Computed values

## Mo (No. 229), B-H interstitial pair, 108-atom host supercell
r²SCAN results
remark: not checked against measurements; only an order of magnitude, with no vibrational entropy
log10 of the equilibrium association constant K = [XY]/([X][Y]) in dilute solution at 100 °C (pair and free-solute concentrations per host atom): 1.8
log10 of the equilibrium association constant K = [XY]/([X][Y]) in dilute solution at 400 °C (pair and free-solute concentrations per host atom): 1.3

## Cu (No. 225), substitutional Ti-F pair (both on Cu sites), 108-atom host supercell
PBEsol on rescaled r2SCAN geometries results
remark: not checked against measurements; only an order of magnitude, with no vibrational entropy
log10 of the equilibrium association constant K = [XY]/([X][Y]) in dilute solution at 100 °C (pair and free-solute concentrations per host atom): 10.4
log10 of the equilibrium association constant K = [XY]/([X][Y]) in dilute solution at 400 °C (pair and free-solute concentrations per host atom): 5.7

## NiAl (No. 221), Mn–C complex, with Mn substituting for Al and C sitting off-center in the Ni vacancy,, CsCl-type, supercell with 108 lattice sites
PBEsol on rescaled r2SCAN geometries results
remark: not checked against measurements; the lone C has another site of nearly the same energy; may include binding to the vacancy beside C; only an order of magnitude, with no vibrational entropy
log10 of the equilibrium association constant K = [XY]/([X][Y]) in dilute solution at 100 °C (pair and free-solute concentrations per host atom): 12.1
log10 of the equilibrium association constant K = [XY]/([X][Y]) in dilute solution at 400 °C (pair and free-solute concentrations per host atom): 7.1

## NiSi (No. 62), pair of off-center substitutional O atoms on Ni sites, MnP-type, supercell with 96 lattice sites
RPBE on rescaled r2SCAN geometries results
remark: not checked against measurements; may include binding to the vacancy beside O; the two sharing one site, which wasn't tried, may be lower; only an order of magnitude, with no vibrational entropy
log10 of the equilibrium association constant K = [XY]/([X][Y]) in dilute solution at 100 °C (pair and free-solute concentrations per host atom): 20.2
log10 of the equilibrium association constant K = [XY]/([X][Y]) in dilute solution at 400 °C (pair and free-solute concentrations per host atom): 11.4